Calculated properties

p(2×2)-reconstructed Ge(100) slab (initially adsorbate-free, tilted dimers) with Cl added at a surface density of 6.3 nm⁻², recoil ejection of Cl from the surface, outward normal impulse on an outermost chlorine atom bound to 1 surface germanium atom, 1.28 nm² simulation cell at 0 K by r2SCAN -> length of its Cl-Ge bond to the surface (before the kick) 2.16 Å, Bader charge of the kicked Cl (before the kick) -0.49 e